Relaxed structures from a DFT study of As on B's site next to As on B's site in BAs (F-43m)

They can include metastable forms and reference structures, such as a clean host or a free molecule. Learned potentials proposed many of the starting structures, and made any amorphous part.

A periodic cell (As130B126, charge +2, net moment 2 μB), relaxed in r2SCAN:
256
Lattice="-9.5691 9.5691 9.5691 9.5691 -9.5691 9.5691 9.5691 9.5691 -9.5691" pbc="T T T"
B 9.563 7.179 -7.171
As 8.371 5.983 -5.979
As 5.983 8.365 -5.981
As 10.769 8.367 -5.981
As 8.38 10.741 -5.988
B 4.784 4.791 -4.785
B 9.572 4.791 -4.787
B 7.176 7.175 -4.784
B 9.575 9.556 -4.785
B 7.183 11.924 -4.791
As 8.377 3.602 -3.587
As 13.172 3.603 -3.588
As 5.98 5.983 -3.588
As 10.768 5.983 -3.59
As 3.588 8.365 -3.586
As 8.373 8.365 -3.591
As 5.98 10.743 -3.588
B 4.781 2.408 -2.39
B 9.595 2.431 -2.391
B 14.356 2.395 -2.394
B 2.389 4.791 -2.39
B 7.177 4.791 -2.392
B 11.971 4.795 -2.395
B 4.784 7.175 -2.393
B 9.566 7.173 -2.398
B 7.178 9.556 -2.391
B 4.777 11.924 -2.385
As 3.585 1.218 -1.193
As 13.166 1.198 -1.195
As 8.418 1.277 -1.15
As 5.981 3.602 -1.192
As 10.782 3.61 -1.192
As 3.589 5.983 -1.198
As 8.372 5.983 -1.196
As 5.977 8.365 -1.196
As 10.759 8.367 -1.207
As 3.58 10.741 -1.188
As 8.377 10.741 -1.191
As 5.983 13.07 -1.136
As 3.488 15.441 -1.096
B 9.585 0.012 0.017
B 2.386 2.403 0.006
B 7.178 2.431 0.026
B 11.964 2.394 -0.003
B 16.738 2.379 -0.011
B 4.781 4.791 0.003
B 9.57 4.79 0.001
B 14.35 4.781 -0.005
B 2.397 7.179 -0.006
B 7.171 7.174 -0.003
B 11.944 7.171 -0.019
B 4.784 9.556 0.007
B 9.568 9.556 -0.001
B 7.186 11.907 0.042
B 2.392 11.953 0
B 4.804 14.319 0.031
B 2.37 16.76 0.022
B 4.773 0.064 0.059
As 3.592 -1.192 1.208
As 8.409 -1.187 1.233
As 13.168 -1.202 1.202
As 1.197 1.194 1.194
As 5.987 1.243 1.239
As 10.777 1.203 1.208
As 15.55 1.165 1.173
As 3.589 3.596 1.2
As 8.376 3.61 1.213
As 13.16 3.581 1.191
As 1.21 5.98 1.182
As 5.979 5.983 1.199
As 10.762 5.981 1.193
As 3.588 8.367 1.2
As 8.362 8.367 1.19
As 5.979 10.735 1.219
As 1.194 10.763 1.198
As 3.586 13.136 1.216
As 1.182 15.549 1.21
B 14.344 2.338 2.35
B 4.786 -2.389 2.4
B 9.586 -2.398 2.412
B 14.359 -2.396 2.395
B 2.391 0.003 2.396
B 7.179 0.007 2.405
B 11.962 -0.013 2.393
B 16.746 -0.013 2.386
B -0.001 2.384 2.393
B 4.78 2.418 2.418
B 9.566 2.394 2.395
B 2.394 4.787 2.396
B 7.173 4.795 2.403
B 11.955 4.774 2.387
B 0.022 7.191 2.37
B 4.783 7.176 2.396
B 9.549 7.171 2.375
B 2.396 9.573 2.392
B 7.174 9.552 2.405
B 4.791 11.948 2.403
B 0.005 11.972 2.387
B -2.39 14.36 2.389
B 2.395 14.356 2.394
As 15.546 3.501 3.528
As -1.096 5.872 3.488
As 3.591 -3.588 3.591
As 8.369 -3.584 3.593
As 13.157 -3.586 3.588
As 5.983 -1.193 3.594
As 10.771 -1.202 3.599
As 3.595 1.195 3.593
As 8.374 1.198 3.597
As 13.152 1.172 3.584
As 1.216 3.566 3.586
As 5.981 3.602 3.603
As 10.759 3.581 3.591
As 3.591 5.981 3.591
As 8.368 5.985 3.592
As 13.151 5.972 3.582
As 1.208 8.377 3.593
As 5.979 8.366 3.596
As 10.728 8.382 3.552
As -1.194 10.787 3.586
As 3.593 10.764 3.595
As 8.363 10.768 3.587
As 1.2 13.165 3.59
B 14.26 4.591 4.691
B 11.906 7.172 4.739
B 4.792 -4.778 4.785
B 9.558 -4.775 4.788
B 2.396 -2.394 4.784
B 7.173 -2.393 4.787
B 11.964 -2.396 4.79
B 4.787 -0.001 4.787
B 9.556 -0.017 4.786
B 14.352 -0.014 4.783
B 11.919 2.338 4.775
B 2.403 2.379 4.792
B 7.174 2.395 4.788
B 0.03 4.75 4.805
B 4.784 4.791 4.792
B 9.563 4.781 4.781
B 2.399 7.18 4.787
B 7.174 7.176 4.788
B 0.059 9.634 4.774
B 4.786 9.568 4.788
B 9.556 9.576 4.782
B -2.39 11.977 4.782
B 2.418 11.988 4.781
As -2.501 7.227 4.894
As 8.358 -5.967 5.98
As 13.153 -5.967 5.98
As 5.98 -3.584 5.981
As 10.762 -3.586 5.982
As 3.596 -1.203 5.98
As 8.364 -1.203 5.982
As 1.219 1.165 5.98
As 5.98 1.197 5.981
As 10.742 1.165 5.982
As -1.136 3.501 5.984
As 13.097 3.501 5.978
As 3.591 3.588 5.981
As 8.369 3.588 5.981
As -3.587 5.365 5.978
As 1.211 5.981 5.983
As 5.98 5.985 5.981
As 10.749 5.981 5.978
As 3.593 8.376 5.983
As 8.367 8.376 5.978
As -3.589 10.786 5.981
As 1.238 10.812 5.987
As 5.98 10.766 5.981
As -0.993 8.565 6.154
As -4.676 7.226 7.067
B 9.542 -7.151 7.181
B 7.168 -4.778 7.177
B 4.788 -2.393 7.175
B 9.564 -2.394 7.177
B 2.404 -0.017 7.175
B 7.173 -0.001 7.174
B 11.954 -0.013 7.177
B 0.042 2.338 7.186
B 4.786 2.395 7.174
B 9.558 2.379 7.17
B 11.93 4.75 7.157
B 2.397 4.781 7.18
B 7.176 4.791 7.169
B 0.054 7.172 7.222
B 4.786 7.176 7.173
B 9.561 7.18 7.175
B 2.404 9.576 7.179
B 7.174 9.568 7.174
B -2.34 9.676 7.23
B -2.3 4.592 7.27
As 5.98 -5.981 8.37
As 10.761 -5.974 8.372
As 3.591 -3.584 8.368
As 8.37 -3.588 8.37
As 5.978 -1.193 8.368
As 10.76 -1.202 8.373
As 3.586 1.198 8.364
As 8.366 1.195 8.368
As 1.201 3.581 8.37
As 5.98 3.602 8.359
As 10.745 3.566 8.375
As -1.191 5.972 8.379
As 3.593 5.985 8.37
As 8.37 5.981 8.37
As 1.233 8.382 8.41
As 5.981 8.366 8.365
As 10.753 8.377 8.369
As 8.368 10.764 8.366
As -3.417 8.564 8.576
B 7.18 2.418 9.543
B 9.564 -9.566 9.569
B 9.565 -4.782 9.567
B 7.174 -2.389 9.562
B 4.782 0.007 9.557
B 9.569 0.003 9.565
B 2.395 2.394 9.566
B 0.005 4.775 9.574
B 4.787 4.795 9.559
B 9.567 4.787 9.566
B -2.348 7.172 9.624
B 2.411 7.171 9.586
B 7.177 7.176 9.565
B 4.786 9.552 9.556
As 8.375 -6.003 10.745
As 5.978 -3.588 10.75
As 3.551 -1.187 10.728
As 5.974 1.243 10.723
As 3.584 3.61 10.748
As 8.368 -1.192 10.753
As 1.184 1.203 10.753
As -1.199 3.581 10.771
As 8.371 3.596 10.761
As -3.587 5.981 10.781
As 1.199 5.981 10.768
As 5.982 5.983 10.762
As 8.373 8.367 10.761
B 7.156 -4.819 11.931
B 4.739 -2.397 11.907
B 2.375 0.012 11.945
B 7.187 0.064 11.903
B 4.782 2.431 11.936
B -0.003 2.394 11.964
B -2.389 4.781 11.967
B 2.391 4.79 11.96
As 5.808 -1.005 12.955
As 3.542 1.276 13.112
As -3.589 3.588 13.161
As 1.179 3.61 13.154
As 5.979 3.602 13.153
B 4.731 0.107 14.301
B -2.396 2.395 14.356
B 2.366 2.431 14.352
As 3.385 -1.005 15.378
As 1.153 1.243 15.543
B 2.332 0.064 16.757

A periodic cell (As130B126, charge +2, net moment 2 μB), relaxed in HSE06:
256
Lattice="-9.5425 9.5425 9.5425 9.5425 -9.5425 9.5425 9.5425 9.5425 -9.5425" pbc="T T T"
B 9.537 7.16 -7.152
As 8.348 5.968 -5.963
As 5.966 8.343 -5.964
As 8.356 10.713 -5.971
B 4.77 4.779 -4.771
B 9.545 4.779 -4.774
B 7.156 7.156 -4.771
B 9.548 9.531 -4.771
B 7.162 11.894 -4.777
As 8.353 3.594 -3.577
As 13.135 3.594 -3.578
As 5.963 5.968 -3.578
As 10.738 5.967 -3.58
As 3.577 8.343 -3.576
As 8.349 8.343 -3.581
As 5.963 10.714 -3.578
B 4.768 2.403 -2.383
B 9.567 2.425 -2.384
B 14.316 2.389 -2.387
B 2.381 4.779 -2.382
B 7.156 4.779 -2.385
B 11.937 4.782 -2.388
B 4.771 7.156 -2.386
B 9.539 7.155 -2.391
B 7.158 9.53 -2.384
B 4.764 11.894 -2.379
As 3.574 1.217 -1.189
As 13.129 1.196 -1.191
As 5.964 3.594 -1.188
As 10.751 3.6 -1.189
As 3.579 5.968 -1.194
As 8.349 5.967 -1.192
As 5.961 8.343 -1.192
As 10.729 8.345 -1.203
As 3.57 10.713 -1.185
As 8.354 10.712 -1.187
As 8.394 1.273 -1.148
As 5.966 13.034 -1.132
As 3.48 15.4 -1.095
B 9.557 0.013 0.015
B 2.379 2.398 0.006
B 7.157 2.425 0.026
B 11.93 2.388 -0.003
B 16.691 2.373 -0.01
B 4.768 4.779 0.004
B 9.543 4.778 0.001
B 14.309 4.768 -0.005
B 2.39 7.16 -0.005
B 7.151 7.155 -0.002
B 11.911 7.152 -0.018
B 4.77 9.531 0.007
B 9.541 9.53 0
B 2.386 11.921 -0.001
B 7.166 11.874 0.043
B 4.792 14.281 0.03
B 2.364 16.715 0.021
B 4.758 0.066 0.06
As 3.582 -1.187 1.205
As 8.384 -1.183 1.229
As 13.13 -1.198 1.199
As 1.193 1.192 1.192
As 5.97 1.241 1.236
As 10.746 1.201 1.204
As 15.507 1.162 1.169
As 3.578 3.587 1.198
As 8.353 3.6 1.21
As 13.123 3.572 1.188
As 1.205 5.964 1.18
As 5.962 5.967 1.196
As 10.732 5.965 1.19
As 3.577 8.345 1.197
As 8.339 8.345 1.188
As 1.191 10.735 1.194
As 5.962 10.705 1.217
As 3.576 13.1 1.212
As 1.179 15.507 1.206
B 14.303 2.331 2.343
B 4.773 -2.381 2.393
B 9.558 -2.39 2.404
B 14.318 -2.388 2.388
B 2.384 0.005 2.39
B 7.158 0.008 2.397
B 11.928 -0.012 2.386
B 16.699 -0.012 2.379
B -0.002 2.379 2.387
B 4.766 2.413 2.412
B 9.539 2.388 2.388
B 2.386 4.775 2.39
B 7.153 4.782 2.396
B 11.922 4.762 2.381
B 0.02 7.173 2.365
B 4.77 7.157 2.39
B 9.523 7.152 2.369
B 2.389 9.547 2.385
B 7.155 9.526 2.399
B 0.005 11.941 2.38
B 4.778 11.916 2.397
B -2.384 14.321 2.382
B 2.389 14.318 2.387
As 15.502 3.491 3.518
As -1.096 5.858 3.481
As 10.699 8.36 3.543
As 3.581 -3.577 3.581
As 8.345 -3.573 3.583
As 13.12 -3.575 3.579
As 1.196 -1.197 3.578
As 5.966 -1.189 3.584
As 10.74 -1.198 3.589
As 3.584 1.193 3.583
As 8.35 1.196 3.587
As 13.115 1.17 3.574
As 1.211 3.558 3.577
As 5.964 3.594 3.593
As 10.729 3.572 3.581
As 3.58 5.966 3.582
As 8.345 5.969 3.582
As 13.114 5.957 3.573
As 5.962 8.344 3.587
As 1.204 8.355 3.583
As 3.582 10.735 3.585
As 8.34 10.739 3.577
As -1.19 10.76 3.575
As 1.197 13.13 3.579
B 14.216 4.578 4.675
B 11.875 7.153 4.728
B 4.778 -4.764 4.771
B 9.532 -4.76 4.775
B 2.389 -2.386 4.771
B 7.152 -2.385 4.773
B 11.93 -2.388 4.777
B 4.774 0 4.774
B 9.528 -0.016 4.773
B 14.311 -0.012 4.77
B 11.884 2.331 4.762
B 2.395 2.373 4.779
B 7.154 2.389 4.774
B 0.028 4.738 4.793
B 4.77 4.779 4.779
B 9.537 4.768 4.768
B 2.392 7.161 4.774
B 7.154 7.158 4.775
B 4.773 9.543 4.775
B 0.059 9.609 4.759
B 9.53 9.55 4.77
B -2.384 11.946 4.769
B 2.411 11.956 4.767
As -2.496 7.207 4.882
As 8.334 -5.949 5.964
As 13.116 -5.949 5.963
As 5.963 -3.573 5.964
As 10.731 -3.575 5.966
As 3.586 -1.199 5.963
As 8.341 -1.199 5.965
As 1.216 1.162 5.963
As 5.963 1.195 5.964
As 10.711 1.162 5.965
As -1.133 3.491 5.968
As 13.059 3.491 5.961
As 3.581 3.579 5.965
As 8.346 3.579 5.964
As -3.579 5.341 5.964
As 1.207 5.965 5.966
As 5.963 5.969 5.964
As 10.719 5.965 5.962
As 3.583 8.354 5.967
As 8.344 8.354 5.962
As 5.963 10.738 5.964
As -3.579 10.758 5.964
As 1.235 10.784 5.971
As -0.993 8.542 6.134
As -4.662 7.206 7.047
B 9.531 2.373 7.15
B 11.898 4.738 7.136
B 7.156 4.779 7.149
B 9.515 -7.129 7.162
B 7.148 -4.764 7.157
B 4.774 -2.385 7.155
B 9.538 -2.386 7.158
B 2.398 -0.016 7.156
B 7.153 0 7.155
B 11.921 -0.012 7.157
B 0.042 2.331 7.167
B 4.772 2.389 7.154
B 2.39 4.768 7.161
B 0.052 7.153 7.201
B 4.772 7.157 7.153
B 9.535 7.161 7.155
B 7.154 9.543 7.154
B -2.336 9.65 7.207
B 2.396 9.55 7.159
B -2.29 4.578 7.254
As 5.963 -5.964 8.347
As 10.73 -5.955 8.349
As 3.581 -3.573 8.346
As 8.346 -3.577 8.348
As 5.961 -1.189 8.345
As 3.576 1.196 8.341
As 8.342 1.193 8.345
As 1.197 3.572 8.347
As 5.963 3.594 8.335
As 3.582 5.969 8.347
As 8.346 5.966 8.347
As 5.964 8.344 8.342
As 10.722 8.355 8.346
As 8.344 10.735 8.343
As 10.73 -1.197 8.35
As 10.715 3.558 8.352
As -1.188 5.957 8.356
As 1.228 8.36 8.385
As -3.41 8.542 8.551
B 9.538 -9.538 9.543
B 9.538 -4.767 9.542
B 7.154 -2.381 9.536
B 4.768 0.008 9.532
B 9.542 0.005 9.539
B 2.388 2.388 9.54
B 7.16 2.413 9.517
B 0.004 4.762 9.548
B 4.774 4.782 9.533
B 9.541 4.775 9.539
B 7.157 7.157 9.539
B 4.772 9.526 9.529
B -2.343 7.153 9.595
B 2.403 7.152 9.559
As 8.35 -5.984 10.717
As 5.961 -3.577 10.72
As 3.542 -1.183 10.7
As 8.345 -1.187 10.723
As 1.181 1.201 10.724
As 5.957 1.241 10.693
As -1.196 3.572 10.741
As 3.574 3.6 10.719
As 8.348 3.587 10.731
As 1.195 5.965 10.738
As 5.965 5.967 10.732
As 8.349 8.345 10.731
As -3.577 5.965 10.751
B 7.135 -4.804 11.899
B 4.727 -2.39 11.876
B 2.37 0.013 11.913
B 7.168 0.066 11.869
B -0.003 2.388 11.931
B 4.769 2.425 11.903
B -2.383 4.768 11.933
B 2.384 4.778 11.927
As 5.794 -1 12.92
As 3.533 1.273 13.076
As -3.579 3.579 13.124
As 1.175 3.6 13.117
As 5.962 3.594 13.117
B 4.72 0.107 14.264
B -2.389 2.389 14.316
B 2.36 2.425 14.313
As 3.377 -1 15.338
As 1.15 1.241 15.501
B 2.325 0.066 16.712

A periodic cell (As130B126, charge +2), relaxed in HSE06:
256
Lattice="-9.5425 9.5425 9.5425 9.5425 -9.5425 9.5425 9.5425 9.5425 -9.5425" pbc="T T T"
B 9.53 7.159 -7.145
As 8.343 5.967 -5.958
As 5.963 8.345 -5.963
As 10.736 8.344 -5.961
As 8.355 10.712 -5.97
B 4.769 4.78 -4.77
B 9.543 4.779 -4.771
B 7.154 7.157 -4.769
B 9.549 9.53 -4.769
B 7.161 11.891 -4.776
As 8.352 3.594 -3.575
As 13.132 3.592 -3.577
As 5.964 5.969 -3.578
As 10.736 5.967 -3.577
As 3.576 8.346 -3.577
As 8.348 8.345 -3.578
As 5.962 10.717 -3.577
B 4.762 2.41 -2.377
B 9.558 2.417 -2.384
B 14.314 2.388 -2.387
B 7.155 4.78 -2.383
B 11.934 4.779 -2.388
B 4.774 7.158 -2.389
B 9.539 7.155 -2.388
B 7.157 9.533 -2.382
B 4.768 11.912 -2.383
As 3.571 1.217 -1.186
As 13.127 1.195 -1.192
As 5.964 3.596 -1.185
As 10.745 3.596 -1.189
As 15.505 3.577 -1.196
As 3.586 5.968 -1.201
As 8.348 5.968 -1.191
As 5.962 8.346 -1.191
As 10.73 8.345 -1.199
As 3.574 10.725 -1.189
As 8.354 10.714 -1.184
As 5.957 13.076 -1.151
As 8.381 1.265 -1.145
As 3.444 15.391 -1.059
B 9.551 0.009 0.015
B 19.077 0.003 0.003
B 2.378 2.398 0.008
B 7.153 2.423 0.028
B 11.925 2.387 -0.005
B 16.69 2.365 -0.018
B 4.77 4.781 0.004
B 9.54 4.777 0.002
B 14.308 4.766 -0.003
B 2.403 7.162 -0.018
B 7.152 7.156 0.001
B 11.912 7.15 -0.015
B 4.772 9.538 0.004
B 9.54 9.53 0.005
B 2.383 11.921 0.002
B 7.16 11.898 0.024
B 4.773 14.281 0.041
B 2.347 16.717 0.038
B 4.751 0.058 0.052
As 3.576 -1.187 1.21
As 8.372 -1.184 1.223
As 13.127 -1.197 1.198
As 1.193 1.19 1.193
As 5.968 1.23 1.23
As 10.742 1.2 1.204
As 15.505 1.155 1.162
As 3.583 3.584 1.195
As 8.352 3.599 1.211
As 13.119 3.568 1.186
As 1.228 5.96 1.157
As 5.963 5.968 1.197
As 10.73 5.964 1.191
As 3.58 8.349 1.194
As 8.342 8.344 1.193
As 1.189 10.733 1.196
As 5.964 10.717 1.207
As 3.57 13.096 1.22
As 1.168 15.505 1.217
B 14.293 2.314 2.328
B 0.05 7.159 2.336
B 4.77 -2.381 2.395
B 9.55 -2.391 2.4
B 14.316 -2.387 2.389
B 2.382 0.003 2.394
B 7.157 0.007 2.398
B 11.922 -0.012 2.388
B 16.697 -0.013 2.379
B -0.001 2.376 2.386
B 4.768 2.405 2.407
B 9.54 2.389 2.391
B 2.394 4.772 2.384
B 7.153 4.781 2.397
B 11.922 4.765 2.38
B 4.771 7.159 2.389
B 9.528 7.151 2.377
B 2.388 9.546 2.386
B 7.155 9.533 2.394
B 0.004 11.941 2.381
B 4.776 11.915 2.398
B -2.387 14.321 2.385
B 2.384 14.316 2.393
As -1.038 5.803 3.423
As 15.484 3.478 3.502
As 3.579 -3.578 3.583
As 8.343 -3.575 3.582
As 13.118 -3.574 3.58
As 5.966 -1.191 3.585
As 10.735 -1.198 3.586
As 3.588 1.187 3.584
As 8.35 1.197 3.587
As 13.112 1.171 3.574
As 1.227 3.547 3.574
As 5.964 3.589 3.591
As 10.733 3.576 3.583
As 3.582 5.965 3.579
As 8.346 5.968 3.584
As 13.106 5.965 3.578
As 1.204 8.348 3.579
As 5.963 8.347 3.584
As 10.705 8.359 3.556
As 3.582 10.733 3.586
As 8.341 10.74 3.578
As -1.193 10.762 3.578
As 1.193 13.129 3.583
B 14.211 4.632 4.68
As -2.358 7.231 4.744
B 11.887 7.162 4.746
B 4.777 -4.765 4.772
B 9.531 -4.761 4.775
B 2.388 -2.387 4.773
B 7.154 -2.385 4.774
B 11.927 -2.386 4.776
B 4.776 -0.004 4.776
B 9.533 -0.009 4.773
B 14.309 -0.009 4.77
B 2.404 2.365 4.78
B 7.155 2.389 4.775
B 11.904 2.355 4.768
B 0.048 4.718 4.794
B 4.77 4.776 4.777
B 9.539 4.77 4.771
B 2.393 7.159 4.773
B 7.154 7.158 4.773
B 4.772 9.541 4.775
B 9.53 9.55 4.77
B 0.052 9.606 4.758
B -2.385 11.95 4.771
B 2.408 11.953 4.767
As -3.206 5.261 5.591
As 8.337 -5.953 5.964
As 13.113 -5.947 5.964
As 5.966 -3.576 5.965
As 10.73 -3.574 5.965
As 3.589 -1.204 5.965
As 8.344 -1.195 5.965
As 1.223 1.155 5.966
As 5.964 1.194 5.965
As 10.721 1.175 5.964
As -1.116 3.478 5.987
As 13.079 3.534 5.97
As 3.581 3.577 5.965
As 8.346 3.579 5.965
As 1.207 5.963 5.964
As 5.963 5.966 5.962
As 10.721 5.967 5.969
As 3.583 8.351 5.967
As 8.343 8.352 5.961
As 5.963 10.737 5.964
As -3.584 10.775 5.97
As 1.233 10.78 5.971
As -1.015 8.56 6.149
As -4.653 7.054 7.038
B 9.52 -7.137 7.159
B 7.151 -4.767 7.157
B 11.924 -4.762 7.158
B 4.776 -2.39 7.157
B 9.539 -2.383 7.157
B 2.403 -0.022 7.158
B 7.153 -0.001 7.155
B 11.924 -0.004 7.156
B 0.057 2.314 7.177
B 4.773 2.388 7.156
B 9.529 2.372 7.152
B 11.887 4.739 7.155
B 2.388 4.766 7.163
B 7.156 4.777 7.15
B 0.041 7.152 7.199
B 4.771 7.152 7.152
B 9.533 7.161 7.158
B 2.395 9.548 7.158
B 7.152 9.539 7.152
B -2.369 9.649 7.214
B -2.295 4.632 7.259
As 10.733 -5.959 8.345
As 3.58 -3.577 8.347
As 8.348 -3.577 8.346
As 5.961 -1.192 8.345
As 10.734 -1.194 8.348
As 3.577 1.195 8.344
As 8.342 1.19 8.346
As 5.962 3.592 8.338
As 3.581 5.966 8.348
As 8.344 5.965 8.349
As 5.962 8.339 8.339
As 8.344 10.729 8.34
As 1.199 3.568 8.352
As 10.708 3.554 8.357
As -1.193 5.965 8.364
As 1.224 8.359 8.383
As 10.718 8.355 8.352
As -3.472 8.505 8.502
B 9.544 -4.77 9.533
B 7.155 -2.383 9.535
B 4.769 0.005 9.533
B 9.541 0.004 9.54
B 2.39 2.387 9.546
B 7.161 2.41 9.52
B 0.005 4.765 9.548
B 4.773 4.779 9.537
B 9.535 4.774 9.543
B 7.154 7.155 9.539
B 4.77 9.52 9.525
B -2.361 7.162 9.583
B 2.4 7.15 9.558
As 8.354 -5.995 10.701
As 5.964 -3.579 10.721
As 3.545 -1.183 10.704
As 8.349 -1.195 10.724
As 1.181 1.2 10.729
As 5.957 1.237 10.695
As -1.198 3.576 10.738
As 3.575 3.596 10.726
As 8.345 3.586 10.735
As -3.583 5.967 10.749
As 1.194 5.964 10.74
As 5.963 5.967 10.734
As 8.346 8.344 10.734
B 7.133 -4.825 11.88
B 4.729 -2.39 11.887
B 2.37 0.009 11.92
B 7.169 0.063 11.875
B -0.005 2.389 11.931
B 4.769 2.417 11.912
B -2.386 4.77 11.932
B 2.384 4.777 11.93
As 5.779 -0.982 12.942
As 3.53 1.265 13.089
As -3.58 3.579 13.124
As 1.174 3.599 13.119
As 5.96 3.594 13.119
B 4.714 0.106 14.297
B -2.389 2.389 14.316
B 2.357 2.423 14.317
As 3.426 -1.038 15.4
As 1.156 1.23 15.502
B 2.333 0.058 16.719
